Relaxed structures from a DFT study of interstitial H near the interface of HfO2 on GaAs(110)

They can include metastable forms and reference structures, such as a clean host or a free molecule. Learned potentials proposed many of the starting structures, and made any amorphous part.

A periodic cell (As48Ga48H5Hf39O78, charge -1), relaxed in r2SCAN:
218
Lattice="11.3358 0 0 0 12.0234 0 -0.0142 0.5917 27.5038" pbc="T T T"
As 7.052 0.142 0.01
Ga 8.221 2.298 0.104
As 1.244 0.129 0.283
As 6.904 4.392 0.299
Ga 2.829 2.067 0.437
As 1.326 4.063 0.451
Ga 8.695 10.397 0.467
Ga 8.509 6.185 0.628
Ga 2.635 10.164 0.566
As 1.246 8.11 0.698
As 7.341 8.339 0.659
Ga 2.604 6.074 0.792
Ga 5.851 0.206 2.212
As 9.827 2.196 2.204
Ga 0.034 0.249 2.394
As 4.304 2.139 2.42
Ga 5.663 4.197 2.419
As 4.31 10.259 2.36
Ga 11.321 4.105 2.475
As 4.316 6.231 2.494
Ga 5.705 8.259 2.51
As 9.968 10.273 2.547
As 9.961 6.159 2.565
Ga 11.263 8.222 2.7
Ga 8.528 2.177 4.309
As 1.448 0.229 4.428
As 7.091 0.189 4.368
As 1.481 4.172 4.43
As 7.089 4.168 4.429
Ga 2.889 10.258 4.402
Ga 2.936 2.177 4.454
Ga 2.874 6.207 4.494
Ga 8.489 6.172 4.508
As 7.119 8.215 4.504
Ga 8.514 10.242 4.502
As 1.482 8.228 4.558
As 9.947 2.199 6.343
Ga 5.718 0.19 6.405
Ga 0.053 4.191 6.425
As 4.28 10.224 6.431
Ga 0.043 0.207 6.458
As 4.298 2.184 6.486
Ga 5.708 4.186 6.463
As 4.303 6.199 6.496
As 9.957 6.196 6.472
Ga 0.04 8.209 6.54
Ga 5.7 8.22 6.495
As 9.966 10.216 6.488
Ga 8.547 2.199 8.367
As 1.485 4.202 8.418
Ga 2.863 10.228 8.444
As 7.143 12.201 8.408
As 1.439 0.197 8.492
Ga 2.878 2.18 8.488
As 7.117 4.194 8.47
Ga 2.899 6.204 8.516
Ga 8.542 6.199 8.476
As 1.478 8.195 8.521
As 7.124 8.218 8.496
Ga 8.576 10.204 8.509
As 10.017 2.214 10.336
Ga 0.116 4.209 10.429
Ga 5.703 12.202 10.401
As 4.269 2.17 10.503
Ga 5.66 4.191 10.472
As 4.29 6.22 10.55
As 9.97 6.182 10.466
Ga 5.671 8.254 10.484
As 4.224 10.233 10.464
As 10.055 10.17 10.499
Ga 0.103 8.143 10.556
Ga 0.071 12.228 10.56
Ga 8.529 2.271 12.242
As 7.305 12.184 12.27
As 1.552 4.182 12.424
Ga 8.406 6.238 12.356
As 7.081 4.196 12.455
As 7.066 8.263 12.48
Ga 8.631 10.146 12.474
Ga 2.779 10.227 12.493
Ga 2.975 2.139 12.627
As 1.504 8.121 12.599
Ga 3.031 6.144 12.708
As 1.407 12.252 12.659
Ga 5.81 12.014 14.102
As 9.998 2.352 14.187
Ga 11.29 4.511 14.222
As 9.667 6.32 14.405
Ga 11.219 8.237 14.444
As 4.153 10.24 14.422
Ga 5.645 8.303 14.519
As 4.437 2.023 14.59
Ga 5.785 4.082 14.575
As 9.832 10.236 14.654
Ga 11.158 12.294 14.654
As 4.423 6.154 14.798
H 8.944 2.351 15.271
O 1.071 5.04 15.545
H 6.566 8.688 15.795
O 6.501 11.516 15.815
O 7.133 3.941 16.064
O 0.42 8.054 16.32
O 0.136 0.839 16.497
Hf 8.358 5.51 16.647
Hf 4.48 11.935 16.705
Hf 1.557 6.278 16.904
O 9.636 4.101 16.995
Hf 10.382 9.285 17.34
Hf 7.268 10.317 17.303
O 6.532 6.343 17.381
O 8.494 8.532 17.366
O 3.104 1.233 17.462
O 2.692 10.784 17.476
O 5.735 1.187 17.612
O 3.214 7.485 17.578
Hf 10.538 2.493 17.654
Hf 6.83 2.702 17.73
O 2.904 4.912 17.686
O 5.163 10.333 17.695
O 9.206 10.964 17.674
O 5.109 3.841 17.85
Hf 4.639 5.931 18.003
Hf 1.352 12.264 18.045
O 8.689 1.71 18.082
O 1.174 2.572 18.236
O 0.406 5.699 18.324
Hf 3.264 3.036 18.405
O 8.831 6.204 18.487
Hf 3.599 9.284 18.459
O 0.239 10.479 18.573
Hf 7.261 7.649 18.833
O 10.643 8.156 19.043
O 10.95 0.993 19.169
O 7.23 11.41 19.194
O 5.161 7.656 19.281
Hf 9.191 12.057 19.395
O 7.111 3.334 19.7
O 10.442 3.492 19.701
Hf 10.5 6.212 19.692
O 2.111 9.09 19.903
O 1.997 0.705 19.995
O 4.841 5.189 20.006
O 4.391 2.154 20.067
O 2.316 3.758 20.104
O 4.177 10.364 20.212
Hf 0.754 2.443 20.434
Hf 0.141 9.392 20.378
O 7.882 9.104 20.567
Hf 6.243 10.445 20.606
O 7.175 6.812 20.826
Hf 8.784 3.454 20.897
O 8.743 1.329 20.966
Hf 5.516 3.474 21.024
O 10.05 10.808 20.95
O 9.317 5.386 21.15
O 0.646 6.374 21.132
H 7.626 8.286 21.052
Hf 3.523 0.611 21.248
Hf 5.179 6.744 21.275
O 3.234 7.09 21.485
O 5.478 12.107 21.54
Hf 2.239 5.17 21.579
O 10.131 8.113 21.586
Hf 3.114 9.184 21.734
O 5.279 8.81 21.866
O 0.127 1.307 22.061
O 0.884 3.715 22.143
O 7.207 4.343 22.166
O 4.117 4.33 22.313
O 1.122 9.018 22.253
O 7.547 10.962 22.378
O 2.897 1.885 22.596
Hf 8.117 6.245 22.607
Hf 9.143 9.63 22.588
O 3.099 11.083 22.583
O 5.904 2.308 22.738
Hf 9.629 0.88 22.78
O 9.321 3.015 22.822
Hf 0.199 7.303 23.026
O 5.848 6.503 23.213
O 7.721 8.279 23.273
O 1.785 5.931 23.418
Hf 6.263 12.285 23.382
O 9.971 6.081 23.572
Hf 0.911 2.425 23.743
O 10.053 11.143 23.708
Hf 5.787 8.656 23.907
O 3.53 8.811 23.942
Hf 4.21 3.049 24.003
Hf 7.61 3.177 24.016
O 7.913 1.15 24.051
O 10.181 8.631 24.114
O 5.522 10.615 24.285
O 4.584 0.973 24.525
O 7.807 5.343 24.51
O 10.661 1.454 24.576
Hf 3.406 11.42 24.565
O 1.689 12.458 24.648
O 2.391 3.224 24.847
O 0.161 4.241 24.896
O 3.994 5.033 24.867
O 5.931 3.547 25.023
Hf 5.808 5.695 25.213
O 0.827 7.308 25.166
Hf 2.008 5.262 25.292
O 0.922 9.891 25.299
Hf 11.255 11.687 25.335
Hf 9.804 5.129 25.352
O 5.71 7.64 25.575
Hf 2.511 8.561 25.639
O 8.825 3.399 25.792
Hf 10.676 8.606 26
O 3.388 10.325 26.306
O 3.077 6.81 26.419
O 9.711 6.812 26.552
O 9.967 10.474 26.556
H 3.883 2.65 26.797
H 6.418 8.881 26.972

A periodic cell (As48Ga48H5Hf39O78, charge +1), relaxed in r2SCAN:
218
Lattice="11.3358 0 0 0 12.0234 0 -0.0142 0.5917 27.5038" pbc="T T T"
As 7.049 0.148 0.011
Ga 8.19 2.317 0.134
As 1.305 0.145 0.348
As 6.871 4.426 0.266
Ga 2.875 2.089 0.447
As 1.366 4.077 0.426
Ga 8.701 10.418 0.503
Ga 8.497 6.204 0.633
Ga 2.716 10.186 0.58
As 1.355 8.107 0.729
As 7.342 8.36 0.653
Ga 2.68 6.052 0.796
Ga 5.868 0.214 2.224
As 9.829 2.207 2.194
Ga 0.034 0.253 2.422
As 4.323 2.147 2.431
Ga 11.328 4.117 2.445
Ga 5.673 4.206 2.423
As 4.338 10.267 2.395
As 4.34 6.237 2.525
Ga 5.722 8.266 2.521
As 9.961 6.165 2.555
As 9.977 10.274 2.567
Ga 11.273 8.223 2.694
Ga 8.53 2.176 4.311
As 1.441 0.23 4.446
As 7.098 0.187 4.373
As 1.47 4.17 4.408
As 7.097 4.167 4.425
Ga 2.874 10.255 4.414
Ga 2.926 2.179 4.451
Ga 2.86 6.204 4.498
Ga 8.49 6.173 4.51
As 7.122 8.212 4.514
Ga 8.513 10.236 4.521
As 1.472 8.224 4.563
As 9.934 2.188 6.348
Ga 5.694 0.18 6.388
Ga 0.034 4.18 6.397
Ga 5.687 4.177 6.444
As 4.259 10.214 6.443
Ga 0.025 0.196 6.466
As 4.28 2.175 6.484
As 4.283 6.189 6.497
As 9.945 6.185 6.474
Ga 0.02 8.199 6.539
Ga 5.677 8.211 6.487
As 9.953 10.207 6.508
Ga 8.509 2.178 8.355
As 1.461 4.182 8.386
As 7.112 12.18 8.39
Ga 2.848 2.161 8.48
As 7.088 4.176 8.454
Ga 2.867 6.187 8.508
Ga 8.506 6.183 8.461
As 1.448 8.179 8.525
As 7.093 8.199 8.49
Ga 2.837 10.207 8.458
Ga 8.54 10.184 8.513
As 1.414 12.199 8.502
As 9.968 2.182 10.335
Ga 0.056 4.179 10.359
Ga 5.622 4.164 10.439
Ga 5.67 12.174 10.366
As 4.239 2.14 10.5
As 4.256 6.197 10.544
As 9.924 6.155 10.457
Ga 0.041 8.126 10.534
Ga 5.643 8.224 10.471
As 9.99 10.147 10.529
As 4.195 10.203 10.49
Ga 0.018 12.193 10.544
Ga 8.49 2.239 12.247
As 1.517 4.138 12.324
As 7.252 12.158 12.258
As 7.03 4.159 12.432
Ga 8.367 6.192 12.351
As 7.014 8.21 12.483
Ga 8.556 10.105 12.508
Ga 2.725 10.179 12.508
Ga 2.909 2.101 12.596
As 1.429 8.095 12.586
As 1.364 12.207 12.643
Ga 2.944 6.118 12.66
Ga 5.633 12.036 13.975
Ga 11.293 4.436 14.116
As 10.004 2.294 14.199
As 9.669 6.217 14.395
Ga 11.152 8.189 14.432
Ga 5.668 4.098 14.484
Ga 5.63 8.215 14.529
As 4.112 10.179 14.452
As 4.317 2.013 14.613
Ga 11.151 12.205 14.63
As 9.767 10.206 14.722
As 4.301 6.129 14.763
H 8.944 2.368 15.271
O 1.128 4.948 15.413
O 6.39 11.541 15.684
H 6.538 8.45 15.779
O 7.009 4.084 15.942
O 0.39 7.975 16.323
O 0.111 0.682 16.529
Hf 8.33 5.515 16.645
Hf 4.4 11.876 16.686
Hf 1.511 6.183 16.781
O 8.607 8.027 17.201
O 9.12 3.808 17.259
Hf 10.28 9.111 17.333
O 6.517 6.277 17.388
O 2.739 10.691 17.438
Hf 7.38 11.69 17.354
O 3.095 1.12 17.541
O 5.873 1.174 17.485
O 8.517 1.347 17.544
Hf 10.429 2.306 17.639
Hf 6.898 2.859 17.619
O 3.175 7.407 17.578
O 2.851 4.858 17.671
O 5.06 3.759 17.843
Hf 4.591 5.88 17.905
O 0.199 5.483 18.022
O 9.032 10.67 17.976
O 5.393 10.539 18.077
Hf 1.287 12.126 18.09
O 1.07 2.43 18.222
Hf 3.161 2.983 18.401
Hf 3.534 9.179 18.465
O 0.21 10.299 18.623
O 8.676 5.94 18.654
Hf 7.414 7.53 18.743
O 10.51 7.908 19.04
O 10.749 0.872 19.118
O 5.263 7.915 19.157
O 7.244 11.827 19.446
O 7.168 3.232 19.631
Hf 10.514 5.904 19.607
O 10.396 3.454 19.682
Hf 9.265 11.721 19.798
O 4.945 5.322 19.902
O 2.12 8.838 19.858
O 1.88 0.682 20.027
O 4.331 2.146 20.037
O 7.662 9.332 20.034
O 2.219 3.757 20.053
O 3.842 10.494 20.175
Hf 5.904 10.53 20.18
Hf 0.152 9.034 20.363
Hf 0.683 2.407 20.494
O 7.283 6.953 20.746
H 7.679 8.715 20.792
Hf 5.519 3.504 20.919
O 8.922 1.317 21.015
Hf 8.757 3.421 20.963
O 0.645 6.458 20.975
O 10.233 10.545 21.077
Hf 3.466 0.597 21.239
O 9.381 5.327 21.2
Hf 5.254 6.893 21.169
Hf 2.229 5.205 21.536
O 3.305 7.09 21.485
O 5.45 11.971 21.492
O 10.007 8.046 21.727
O 5.27 8.965 21.719
Hf 3.069 9.199 21.778
O 0.069 1.335 22.143
O 0.851 3.743 22.111
O 7.188 4.417 22.086
O 4.081 4.309 22.166
O 1.108 8.94 22.251
Hf 8.177 6.356 22.54
O 7.984 11.274 22.512
O 2.838 1.898 22.554
O 5.916 2.314 22.577
O 3.058 11.099 22.618
Hf 9.315 9.685 22.818
O 9.291 3.038 22.884
Hf 9.555 0.89 22.992
O 5.886 6.617 23.086
Hf 0.18 7.268 23.101
O 7.731 8.44 23.198
Hf 6.33 12.326 23.292
O 1.729 5.907 23.351
O 9.966 6.076 23.601
Hf 0.879 2.474 23.772
Hf 5.789 8.72 23.817
O 10.254 11.184 23.844
Hf 4.188 3.094 23.887
O 3.56 8.81 23.891
Hf 7.594 3.287 24.041
O 7.846 1.274 24.18
O 10.263 8.609 24.245
O 5.583 10.678 24.183
O 4.64 1.041 24.424
O 7.775 5.442 24.467
Hf 3.46 11.501 24.571
O 10.684 1.497 24.701
O 3.983 5.136 24.683
O 1.755 12.533 24.703
O 2.417 3.28 24.799
O 5.867 3.615 24.939
O 0.162 4.284 24.914
Hf 5.78 5.771 25.167
O 0.926 7.31 25.17
Hf 2.037 5.311 25.283
Hf 9.8 5.165 25.391
O 1.004 9.909 25.369
O 5.729 7.722 25.485
Hf 0.042 11.743 25.474
Hf 2.603 8.589 25.66
O 8.78 3.474 25.79
Hf 10.783 8.638 26.149
O 3.483 10.366 26.285
O 3.177 6.813 26.413
O 9.767 6.84 26.589
O 10.049 10.479 26.638
H 3.892 2.658 26.774
H 6.42 8.924 26.966

A periodic cell (As48Ga48H5Hf39O78, net moment 1 μB), relaxed in r2SCAN:
218
Lattice="11.3358 0 0 0 12.0234 0 -0.0142 0.5917 27.5038" pbc="T T T"
As 7.035 0.109 0.004
Ga 8.185 2.27 0.095
As 1.23 0.107 0.311
As 6.869 4.367 0.258
Ga 2.819 2.038 0.447
As 1.32 4.03 0.457
Ga 8.679 10.364 0.478
Ga 8.48 6.146 0.618
Ga 2.622 10.142 0.586
As 1.254 8.068 0.728
As 7.319 8.309 0.652
Ga 2.608 6.028 0.802
Ga 5.84 0.193 2.204
As 9.805 2.188 2.204
Ga 0.01 0.241 2.407
As 4.296 2.128 2.425
Ga 5.659 4.183 2.398
As 4.299 10.249 2.373
Ga 11.303 4.092 2.47
As 4.314 6.216 2.503
Ga 5.691 8.248 2.505
As 9.937 6.145 2.559
As 9.954 10.26 2.555
Ga 11.242 8.204 2.705
Ga 8.521 2.178 4.313
As 1.437 0.235 4.431
As 7.085 0.191 4.355
Ga 2.924 2.183 4.45
As 1.468 4.177 4.425
As 7.079 4.171 4.418
Ga 2.876 10.259 4.405
Ga 2.866 6.205 4.493
Ga 8.479 6.171 4.507
As 7.109 8.217 4.497
Ga 8.504 10.241 4.503
As 1.472 8.229 4.555
Ga 5.708 0.206 6.377
As 9.943 2.219 6.352
Ga 0.049 4.207 6.421
Ga 5.703 4.199 6.449
As 4.272 10.242 6.431
Ga 0.04 0.22 6.459
As 4.289 2.203 6.478
As 4.293 6.217 6.498
As 9.953 6.214 6.468
Ga 0.039 8.222 6.534
Ga 5.694 8.233 6.481
As 9.964 10.233 6.479
As 7.145 0.209 8.365
Ga 8.553 2.223 8.38
As 1.483 4.234 8.415
As 1.438 0.227 8.492
Ga 2.876 2.207 8.48
As 7.119 4.225 8.454
Ga 2.903 6.227 8.524
Ga 8.545 6.226 8.471
As 1.476 8.231 8.515
As 7.125 8.247 8.473
Ga 8.576 10.229 8.495
Ga 2.872 10.253 8.454
As 10.025 2.26 10.361
Ga 0.117 4.252 10.424
Ga 5.722 12.242 10.353
As 4.273 2.207 10.487
Ga 5.67 4.218 10.452
As 9.972 6.227 10.461
Ga 0.1 8.187 10.542
Ga 5.691 8.281 10.462
As 10.041 10.222 10.484
As 4.241 10.274 10.472
Ga 0.08 0.235 10.563
As 4.3 6.262 10.553
As 7.341 12.253 12.199
Ga 8.578 2.338 12.306
As 1.581 4.237 12.403
As 7.091 4.248 12.425
Ga 8.439 6.267 12.374
As 7.084 8.296 12.442
Ga 8.638 10.178 12.492
Ga 2.784 10.261 12.507
Ga 2.965 2.177 12.607
As 1.501 8.17 12.566
Ga 3.03 6.205 12.712
As 1.407 12.291 12.662
Ga 5.737 12.124 13.929
Ga 0.093 4.676 14.246
As 10.102 2.464 14.261
As 9.667 6.298 14.438
Ga 11.235 8.204 14.423
As 4.214 10.275 14.404
As 4.443 2.127 14.548
Ga 5.776 4.231 14.516
Ga 5.739 8.319 14.513
As 9.872 10.232 14.598
Ga 11.135 12.308 14.666
As 4.42 6.25 14.775
H 9.049 2.49 15.356
O 1.226 5.475 15.445
O 6.561 11.739 15.572
H 6.683 8.547 15.725
O 7.002 4.305 16.007
O 0.448 8.126 16.256
O 0.132 0.807 16.5
Hf 4.411 12 16.63
Hf 8.313 5.778 16.841
Hf 1.365 6.362 17.117
O 8.698 7.901 17.059
Hf 10.249 9.093 17.335
Hf 7.327 11.726 17.352
O 5.901 1.245 17.504
O 3.109 1.257 17.458
O 8.947 3.916 17.469
O 2.759 10.809 17.467
O 9.157 10.881 17.482
Hf 6.967 2.949 17.631
O 8.516 1.434 17.693
Hf 10.423 2.482 17.724
O 2.824 4.963 17.71
O 6.593 6.486 17.703
O 5.372 10.623 17.743
O 5.057 3.816 17.819
O 3.387 7.51 17.84
O 0.055 5.065 17.885
Hf 4.655 5.874 17.87
Hf 1.31 12.243 18.048
O 1.117 2.482 18.239
Hf 3.183 3.064 18.407
Hf 3.755 9.417 18.529
O 0.04 7.555 18.746
O 0.109 10.469 18.709
O 8.89 6.186 18.8
O 10.838 0.946 19.098
Hf 7.732 7.862 19.074
O 9.402 9.079 19.259
O 7.446 11.266 19.415
O 5.641 8.459 19.474
Hf 9.532 11.467 19.519
Hf 10.644 5.723 19.612
O 7.119 3.26 19.659
O 10.447 3.407 19.725
O 4.925 5.408 19.941
O 2.146 9.118 19.883
O 1.982 0.712 19.983
O 4.353 2.215 20.059
O 2.235 3.808 20.07
Hf 0.1 8.963 20.26
O 4.106 10.534 20.254
Hf 0.773 2.376 20.498
H 7.659 9.122 20.747
Hf 6.194 10.388 20.691
O 7.314 6.823 20.782
O 8.931 1.141 20.9
Hf 8.756 3.286 20.921
Hf 5.516 3.557 20.984
O 0.669 6.327 21.061
Hf 3.549 0.581 21.219
O 9.412 5.187 21.176
Hf 5.32 7.012 21.173
O 10.226 10.594 21.193
O 3.324 7.111 21.446
Hf 2.312 5.194 21.587
O 5.504 12.099 21.564
O 9.99 7.914 21.657
Hf 3.016 9.204 21.767
O 5.207 8.95 21.99
O 0.161 1.244 22.099
O 7.236 4.312 22.116
O 0.924 3.676 22.152
O 1.064 8.869 22.197
O 4.085 4.26 22.258
O 7.533 10.857 22.421
Hf 8.216 6.226 22.524
O 2.882 1.841 22.579
O 3.058 11.091 22.598
O 5.919 2.307 22.675
Hf 9.166 9.541 22.698
Hf 9.646 0.79 22.797
O 9.305 2.895 22.819
O 5.842 6.525 23.092
Hf 0.178 7.207 23.062
O 1.791 5.899 23.402
O 7.722 8.227 23.357
Hf 6.266 12.253 23.406
O 10 5.969 23.589
Hf 0.927 2.379 23.764
O 9.994 11.085 23.832
Hf 4.201 3 23.953
Hf 7.596 3.15 23.99
Hf 5.817 8.664 23.952
O 3.476 8.86 23.982
O 7.906 1.112 24.051
O 10.219 8.543 24.156
O 7.808 5.305 24.447
O 5.536 10.606 24.367
O 4.583 0.948 24.493
O 10.678 1.407 24.594
Hf 3.41 11.37 24.582
O 1.699 12.414 24.698
O 3.99 5.019 24.782
O 2.413 3.184 24.856
O 0.172 4.197 24.924
O 5.914 3.511 24.99
Hf 5.811 5.665 25.109
O 0.842 7.244 25.186
Hf 2.021 5.226 25.297
O 0.912 9.843 25.335
Hf 9.799 5.07 25.374
Hf 11.259 11.655 25.389
O 5.658 7.578 25.561
Hf 2.509 8.528 25.68
O 8.8 3.357 25.782
Hf 10.693 8.558 26.058
O 3.378 10.299 26.346
O 3.079 6.754 26.431
O 9.706 6.763 26.566
O 9.976 10.411 26.613
H 3.878 2.611 26.816
H 6.391 8.874 26.969

A periodic cell (As48Ga48H5Hf39O78, charge +1), relaxed in r2SCAN:
218
Lattice="11.3358 0 0 0 12.0234 0 -0.0142 0.5917 27.5038" pbc="T T T"
Ga 8.212 2.283 0.13
As 1.249 0.117 0.315
As 6.898 4.388 0.292
Ga 2.831 2.064 0.441
As 1.299 4.046 0.429
Ga 8.681 10.387 0.488
Ga 8.499 6.189 0.621
As 7.324 8.336 0.648
Ga 2.653 10.157 0.581
As 1.266 8.086 0.699
Ga 2.603 6.033 0.812
Ga 5.837 0.196 2.197
As 9.808 2.186 2.205
Ga 0.007 0.237 2.414
As 4.29 2.129 2.419
Ga 5.649 4.186 2.42
As 4.301 10.249 2.374
Ga 11.295 4.097 2.47
As 4.304 6.216 2.504
Ga 5.687 8.246 2.505
As 9.94 6.151 2.557
As 9.952 10.259 2.555
Ga 11.243 8.209 2.699
As 7.068 0.174 4.349
Ga 8.501 2.162 4.313
As 1.425 0.219 4.431
Ga 2.91 2.167 4.45
As 1.456 4.16 4.412
As 7.07 4.155 4.423
Ga 2.86 10.246 4.41
Ga 2.848 6.193 4.496
Ga 8.462 6.162 4.506
As 7.094 8.202 4.496
Ga 8.486 10.227 4.508
As 1.46 8.214 4.551
As 9.919 2.185 6.343
Ga 5.68 0.176 6.374
Ga 0.018 4.178 6.4
As 4.247 10.211 6.433
Ga 0.01 0.192 6.456
As 4.267 2.171 6.477
Ga 5.674 4.173 6.451
As 4.272 6.187 6.49
As 9.929 6.183 6.465
Ga 0.007 8.196 6.529
Ga 5.665 8.208 6.481
As 9.937 10.203 6.489
Ga 8.506 2.183 8.359
As 1.452 4.188 8.384
Ga 2.827 10.212 8.45
As 7.109 12.185 8.365
Ga 2.837 2.165 8.474
As 7.085 4.181 8.454
Ga 2.859 6.191 8.501
Ga 8.503 6.188 8.463
As 1.441 8.183 8.511
As 7.089 8.203 8.477
Ga 8.536 10.188 8.504
As 1.403 12.204 8.49
As 9.97 2.2 10.338
Ga 5.668 12.187 10.338
Ga 0.057 4.195 10.366
Ga 5.623 4.175 10.443
As 4.235 2.152 10.486
As 4.256 6.205 10.529
As 9.928 6.171 10.456
Ga 0.05 8.141 10.532
Ga 5.643 8.232 10.46
As 4.197 10.214 10.471
As 9.992 10.156 10.515
Ga 0.015 12.205 10.541
As 7.276 12.179 12.202
Ga 8.491 2.272 12.252
As 1.516 4.161 12.333
As 7.027 4.188 12.441
Ga 8.381 6.209 12.358
As 7.018 8.222 12.467
Ga 8.558 10.115 12.496
Ga 2.746 10.206 12.501
Ga 2.905 2.125 12.584
As 1.456 8.113 12.576
As 1.367 12.223 12.637
Ga 2.963 6.135 12.654
Ga 5.682 12.096 13.93
Ga 11.316 4.479 14.149
As 10.008 2.321 14.211
As 9.669 6.232 14.412
Ga 11.172 8.191 14.414
As 4.162 10.227 14.424
Ga 5.693 4.149 14.523
Ga 5.647 8.239 14.521
As 4.346 2.053 14.57
Ga 11.131 12.216 14.613
As 9.784 10.19 14.696
As 4.296 6.172 14.762
H 8.957 2.36 15.302
O 1.159 5.033 15.424
O 6.519 11.698 15.593
H 6.588 8.465 15.748
O 7.033 4.112 15.962
O 0.406 8.013 16.326
O 0.087 0.723 16.514
Hf 4.394 11.949 16.608
Hf 8.338 5.593 16.718
Hf 1.598 6.266 16.781
O 8.655 7.911 17.215
O 9.091 3.818 17.312
Hf 10.233 9.069 17.306
O 6.54 6.289 17.427
Hf 7.26 11.608 17.375
O 3.1 1.214 17.462
O 5.877 1.187 17.486
O 2.78 10.778 17.481
Hf 10.399 2.306 17.621
Hf 6.932 2.866 17.629
O 3.267 7.506 17.605
O 8.539 1.307 17.714
O 2.897 4.927 17.705
O 5.421 10.503 17.763
O 5.103 3.781 17.857
O 9.009 10.66 17.874
O 0.275 5.574 18.034
Hf 4.642 5.948 17.996
Hf 1.329 12.211 18.044
O 1.081 2.469 18.209
Hf 3.216 3.037 18.378
Hf 3.766 9.306 18.444
O 0.159 10.421 18.62
O 8.73 5.963 18.738
Hf 7.411 7.565 18.904
O 10.811 0.937 19.144
O 10.593 7.957 19.114
O 5.291 7.769 19.226
O 7.247 11.783 19.504
Hf 10.563 5.864 19.619
Hf 9.305 11.729 19.65
O 7.165 3.235 19.669
O 10.431 3.501 19.697
O 2.21 9.063 19.831
O 1.934 0.672 19.989
O 4.345 2.152 20.045
O 2.25 3.758 20.047
O 4.913 5.241 19.978
O 7.726 9.239 19.952
O 4.227 10.367 20.212
Hf 0.259 9.213 20.263
Hf 0.721 2.412 20.44
Hf 6.278 10.481 20.664
O 7.247 6.825 20.827
H 9.245 8.126 20.84
O 8.927 1.271 21.011
Hf 8.775 3.424 20.953
Hf 5.53 3.465 20.966
O 0.628 6.383 21.068
O 10.126 10.537 21.072
Hf 3.492 0.605 21.247
O 9.387 5.309 21.235
Hf 5.259 6.797 21.27
O 3.281 7.073 21.442
Hf 2.275 5.164 21.547
O 5.419 12.096 21.633
O 9.751 7.98 21.661
Hf 3.128 9.169 21.742
O 5.282 8.83 21.888
O 0.153 1.296 22.099
O 0.896 3.709 22.112
O 7.211 4.35 22.138
O 4.105 4.302 22.244
O 1.082 8.894 22.163
O 7.539 10.904 22.366
O 2.887 1.886 22.582
Hf 8.162 6.29 22.605
O 3.025 11.062 22.555
O 5.913 2.328 22.711
Hf 9.159 9.682 22.804
Hf 9.661 0.957 22.916
O 9.328 3.032 22.883
Hf 0.253 7.208 23.076
O 5.885 6.525 23.19
O 1.805 5.893 23.382
O 7.729 8.331 23.409
Hf 6.239 12.308 23.431
O 9.998 6.081 23.61
Hf 0.952 2.44 23.753
O 10.002 11.193 23.846
Hf 5.78 8.658 23.934
O 3.498 8.831 23.929
Hf 4.224 3.06 23.967
Hf 7.596 3.215 24.037
O 7.896 1.173 24.073
O 10.305 8.613 24.102
O 5.514 10.618 24.292
O 4.566 0.97 24.495
O 7.813 5.357 24.503
O 10.723 1.486 24.647
Hf 3.395 11.386 24.555
O 1.717 12.469 24.666
O 2.429 3.229 24.845
O 4.012 5.057 24.793
O 0.188 4.252 24.881
O 5.915 3.544 25.03
O 0.896 7.286 25.141
Hf 5.816 5.697 25.233
Hf 2.042 5.259 25.313
O 0.966 9.905 25.319
Hf 9.825 5.11 25.387
Hf -0.013 11.714 25.445
O 5.626 7.633 25.58
Hf 2.557 8.549 25.686
O 8.82 3.4 25.793
Hf 10.732 8.606 26.049
O 3.422 10.327 26.309
O 3.102 6.774 26.433
O 9.74 6.825 26.545
O 10.005 10.435 26.59
H 3.871 2.637 26.789
H 6.408 8.913 26.957
As 7.031 0.721 27.492
